Computed values

monoclinic Mn2AlO2F3 (No. 4) by r2SCAN+U => largest atomic moment 4.26 μB, magnetisation 0.00 T, lead of parallel spins over the best other order -18 meV per magnetic atom
orthorhombic Mg2HfV2O6 (No. 62) by r2SCAN+U => volume 11 Å³ per atom
rock-salt ThC (Fm-3m) by DFT-r2SCAN => density 10.49 g/cm³, energy above competing phases -3 meV/atom, cohesive energy 7.18 eV/atom, states at Fermi level 0.39 per eV per atom [lab value: density 10.6 g/cm³ (cubic, 298 K), cohesive energy 1435 kJ/mol, or 7.436 eV per atom (heats of formation)]
tetragonal molybdenum(IV) oxybromide (No. 132) by r2SCAN+U+rVV10 => calculated least direct gap 1.60 eV